Simulation summary

Task: estimate the a thermal average over PBEsol's bands (fitted to HSE06's, with spin-orbit coupling) result for cubic ZrOS (carriers: holes).
Answer: valence-band conductivity effective mass based on HSE06 bands 1.121 m_0

Q: What does DFT (r2SCAN) give for a (22-1) slab of Ni₅PdS₄ (nickel palladium sulfide) (C2) (ISPIN = 1)?
A: The surface energy γ is 0.87 J m-2.

Q: What does DFT (r2SCAN) give for Mg₆B₁₁N₂ (R-3m)?
A: The volume is 9.9 A^3/atom.

Task: estimate the DFT (r2SCAN) result for Zn₂W₃O₈ (zinc tungsten oxide) (P6₃mc).
Answer: ΔHf -1.98 eV per atom

Q: What does DFT (r2SCAN) give for K₂Pt₂Ge (potassium platinum germanide) (Immm)?
A: The volume is 24.3 A^3/atom.

Task: estimate the DFT (r2SCAN) result for BaTa₂O₆ (barium tantalum oxide) (P4/mmm).
Answer: D_calc 7.77 g/cm3, formation energy with respect to competing phases 56 meV/atom and crystal binding energy relative to isolated atoms 7.12 eV per atom
In the lab, BaTa2O6 (hexagonal, P6/mmm) shows a density of 7.65 g/cm³ (experimental density).

Q: What does r²SCAN+rVV10 give for HgMo₃Se₆ (mercury molybdenum selenide) (C2/m)?
A: The ΔHf is -0.65 eV per atom.

Q: What does DFT (r2SCAN) give for Ca2ZnAs2 (Cmc21)?
A: The lattice thermal conductivity κa at 300 K from r2SCAN BTE calculations is 3.43 W m⁻¹ K⁻¹, the phonon thermal conductivity along b at 300 K from r²SCAN Boltzmann transport calculations is 1.60 W m⁻¹ K⁻¹, the κph ∥ c (300 K, BTE, r2SCAN) is 2.35 W m⁻¹ K⁻¹, the κ-weighted median phonon MFP (r2SCAN, BTE, 300 K) is 21.0 nm, the average LTC at 300 K excluding isotope scattering, from r2SCAN Boltzmann transport calculations is 2.48 W m⁻¹ K⁻¹ and the Γ_4ph/Γ_total of heat-carrying phonons at 300 K (r2SCAN, BTE) is 6.0 %.

Task: estimate the r²SCAN with independent particles and HSE06's gap, where absorption reaches 1 per μm result for SiF₂ (Cmcm).
Answer: optical absorption edge taken at α = 1 μm⁻¹ 3.06 eV

Q: What does DFT (r2SCAN) give for Mn₂Fe₂PS₃ (Amm2)?
A: The ΔHf is -0.66 eV per atom.

Task: estimate the hybrid DFT (HSE06) result for CrRh₃O₆ (chromium rhodium oxide) (R3) (temperature: 300) (remark: without scattering by spins).
Answer: κL along the highest-κL direction (BTE, HSE06, 300 K) 69.13 W m⁻¹ K⁻¹, average isotopically pure lattice thermal conductivity at 300 K (BTE, HSE06) 64.94 W m⁻¹ K⁻¹, lattice thermal conductivity along the a axis at 300 K from the Boltzmann transport equation with HSE06 62.57 W m⁻¹ K⁻¹, phononic thermal conductivity κph parallel to the crystallographic b axis at 300 K from the BTE at the HSE06 level 62.57 W m⁻¹ K⁻¹ and c-axis κl at T = 300 K obtained by solving the BTE at the HSE06 level 69.13 W m⁻¹ K⁻¹

Q: What does DFT (r2SCAN) give for the (140) perovskite PrScO₃ surface?
A: The surface energy γ is 1.54 J m-2.